Calculated properties

We ran HISS on the (110) facet of triclinic ordered In₀.₅Al₀.₅Se (P1̄, No. 2) (14.1 Å film) and found that its calculated bandgap is 1.5 eV.
When cubic ordered MgTe₀.₇₅Se₀.₂₅ (Pm3̄m, No. 221) is calculated with M06-SX, the calculated bandgap is 1.3 eV.
We ran HSE on SnGeTe2 (Pmc21) and found that its calculated bandgap is 0.6 eV.
When Nb4Mn4Ni4Al3Ga (P-43m) is calculated with HSE, the calculated bandgap is 0.0 eV.
When the (001) facet of tetragonal VO (P4/nmm, No. 129) (13.4 Å film) is calculated with PBEsol+U, the calculated bandgap is 0.0 eV.
We ran M06-2X on BiSb7S12 (Pm) and found that its calculated bandgap is 4.0 eV.
When monoclinic SnSe₅ (C2/m, No. 12) is calculated with r2SCAN+D3(BJ), the calculated bandgap is 0.5 eV.
We ran HSE on the (10-11) surface of Fe3AlGe (R-3m) (12.6 Å film) and found that its calculated bandgap is 0.0 eV.